At the r²SCAN level, interstitial iron (Fe_i) diffusion in cubic diamond (C) (path: the lowest for long-range travel, charge 0) (remark: a rival form or path lies close; this method missed its lab check) shows a lowest principal value of the migration dipole tensor, P_saddle − ⟨P_ground⟩ with the ground state averaged over its orientations (positive when it dilates the lattice) of -22.8 eV, an intermediate principal value of the saddle-point elastic dipole tensor relative to the orientation-averaged ground state (positive = expansive) of 18.3 eV and a largest eigenvalue of ΔPij = Pij(saddle) − ⟨Pij(ground state)⟩ averaged over orientations (positive for lattice expansion) of 18.3 eV.
At the HSE06 on r2SCAN geometries level, Ge on Si's site at the Frank partial of interstitial type in Si (space group Fd-3m) (Burgers vector 1/3⟨111⟩, line along ⟨110⟩, fault plane (111), core structure: 5/7 ring, with every atom fourfold, one defect per 15.4 Å of line) (remark: not checked against measurements) shows a stable q (core site, EF − EV = Eg/2) of 0.00 e and a thermodynamically stable defect charge state in bulk, midgap Fermi level of 0.00 e.
At the PBEsol level, substitutional copper in fcc Co (remark: the same calculation in RPBE missed its lab check) shows a relaxation volume of 0.7 Å^3, a slope of the defect formation energy versus biaxial strain in the (111) plane (tensile positive) of -16 meV/% and a dE_f/dε (uniaxial stress ∥ [100], tensile ε > 0) of -3 meV/%.
At the ωB97X-D3(BJ) level, an intermediate of the gas-phase reaction HN(CH3)2 + Si(OCH3)(OSiH3)3 → CH3OH + Si(OSiH3)3(N(CH3)2) (singlet, whose only reacting bonds are the old H-N and the new Si-N; second reactant: a molecular model of a methoxy group; surface modeled: silica) shows a Si–N distance (bond formed in the reaction) of 1.84 Å and a bond order (Mayer) of the Si–N bond formed on going from reactants to products of 0.84.
At the r2SCAN+rVV10//rev-vdW-DF2 level, the (210) surface plane of Al1 Pd1 (space group P2_13, no. 198) (outer planes as cut: Al/Pd/AlPd/AlPd at depths of 0.0/0.1/0.3/1.8 Å) (remark: not checked against measurements) shows a surface energy of 2.59 J/m^2.
At the HISS level, V_O near the a-SiO2/a-InGaZnO4 interface, model 2 (5.5 Å from interface 2 in a-InGaZnO4, coordinated by 3 Ga and 1 In, EF at the a-InGaZnO4 VBM, chemical potential referenced to O2 molecules) (remark: one site in one model; not converged with the cell's size; a lower structure may be missing; not checked against measurements) shows a defect formation energy E_f for q = +2 of -3.36 eV.
At the HSE06-D3(BJ)//r2SCAN+rVV10 level, the reaction Sc(CH3)2* + F* + CH4(g) → Sc(CH3)3* + HF(g) at a top Sc atom (originally bonded to 5 F) on fivefold site of ScF3(100) (simulation cell with a 1.62 nm² cross-section parallel to the surface) (remark: not checked against measurements) shows a reaction energy of the ligand uptake step of 2.76 eV.
At the ωB97X-D3(BJ) level, an intermediate of the gas-phase reaction Ru(C2H5)Cp(CO)2 + cyclo[CH2SiH2CH2SiH2] → Ru(CH2SiH2CH2SiH2CH2CH3)Cp(CO)2 (singlet, whose only reacting bonds are the old Ru-C and the new Ru-C; second reactant: a molecular model of a carbosilane ring of two Si; surface modeled: a low-k organosilicate) shows a ΔS with respect to the free reactants at 298 K and 1 bar of -194.5 J/(mol K), an additional inter-reactant Ru–Si bond distance of 2.45 Å, a Ru-Si Mayer bond order (extra bond between the reactants) of 0.65 and a Σq_Hirshfeld (atoms of reactant 1) of 0.27 e.
According to PBE0-D3(BJ)//ωB97X-D3(BJ), the ionizing collision of an electron with a free LuO molecule yielding Lu + O⁺ + 2e (remark: not checked against measurements; includes a large, rough spin-orbit shift; an atom's spin-orbit lowering may be too small) has a 0 K thermochemical threshold energy of 20.54 eV.
At the HISS level, an oxygen vacancy in beta-Ga2O3 (space group C2/m, no. 12) (oxygen site having 4 gallium neighbours, mean distance 2.01 Å, excess of spin-up over spin-down worth 0 μB at charge +2 and 1 μB at charge +1, charge +1 relaxed to a metastable form) (remark: one charge is never the lowest (negative U); from an extrapolated curve; such values missed their lab check) shows an E_rel (q = +1, from the q = +2 geometry) of 1.00 eV and a Huang–Rhys factor for lattice relaxation after the charge-state change +2 → +1, evaluated in charge state +1 of 31.
According to rev-vdW-DF2, CH3OH(ads) → CH2OH(ads) + H(ads) on hexagonal MoSi2(10-11) (Si termination) has a breaking C-H bond distance at the TS of 1.39 Å, a modulus of the imaginary harmonic frequency of the transition structure on a rigid slab of 848 cm-1, a net Bader charge on the adsorbate in the activated complex of -0.43 e and a ΔZPE‡ (forward) of -0.15 eV.
At the PBEsol ΔSCF on HSE06 geometries level, a Si atom (bonded to 1 O at 1.64 Å and 3 C at 1.88 to 1.89 Å; 2.2 Å from the defect's centre; 0.3 Å into the 4H-SiC from the interface at the C face (000-1) of 4H-SiC) at interstitial C (charge 0; 2.4 Å into the 4H-SiC from the interface at the C face (000-1) of 4H-SiC) in a stack of SiO2/4H-SiC structure with polar interfaces (remark: atoms' shifts narrowly missed their lab check; one small model of the interface; the frozen core made Si's shifts 12% too large in test molecules) shows a ΔBE (Si 2p, same atom, with defect minus without) of 0.71 eV, a contribution of initial-state effects to the silicon 2p XPS shift compared with the same atom without the defect of 0.58 eV and a final-state contribution to the Si 2p core-level shift relative to the same atom without the defect of 0.13 eV.
At the RPBE level, hcp Cs shows an a-axis length of 5.725 Å and a length of lattice vector c of 9.318 Å.
According to harmonic transition-state theory on r2SCAN+rVV10//rev-vdW-DF2, the splitting of Al(CH3O)I2* into AlI2* and CH3O* on the Al3Ta(110) surface with aluminum as the outermost layer (remark: the same calculation in rev-vdW-DF2 missed its lab check on barriers; a stray imaginary mode, so a lower structure may lie near) has a log10(kf/s⁻¹) at 200 °C of 2.5, a log10(kf/s⁻¹) at 300 °C of 4.4, a log10(kf/s⁻¹) at 400 °C of 5.7, a log10 of the reverse rate constant in s⁻¹ at 300 °C, per site at unit coverages of 10.9 and a log10 of the probability of reaction per surface impingement from the gas at 300 °C of 0.0.
According to r2SCAN-D4/SMD//B3LYP-D4, the Si-O bond-breaking step in wet etching of low-k SiCOH (modeled by the Si(OSiH3)2(CH3)-OSiH3 cluster) by HF in water (3 additional explicit water molecules, 1 M etchant, associative mechanism) (remark: this method missed its lab check) has a G_rel of the reactant complex (RC) at 25 °C, with the infinitely separated reactants set to zero of 33.0 kJ mol⁻¹, a free energy of TS1 with respect to the isolated reactants at 25 °C (Si–F formation with 2 H transfers) of 63.2 kJ mol⁻¹, a free energy of the adduct intermediate relative to the isolated reactants at 25 °C of 64.0 kJ mol⁻¹ and a Gibbs free energy change from the separated reactants to the product complex at 25 °C of 22.7 kJ mol⁻¹.
At the PBEsol level, the band of the Si-O stretch of OH bonded to Si (mixed with the motion of the slab's own bonds; symmetric Si-O stretch of OH bonded to Si; the lower in wavenumber of 2 such; one mode per cell) at the reacting site after the step O-H* + SiMe3Cl → O-SiMe3* + HCl on a-SiO2 terminated by OH at an areal density of 4.1 nm⁻² (cell covering 1.5 square nanometres) (remark: such values missed their lab check in r2SCAN+rVV10; one small patch, and a learned potential made the glass; the product may have lower forms) shows a harmonic normal-mode frequency of 930 cm-1.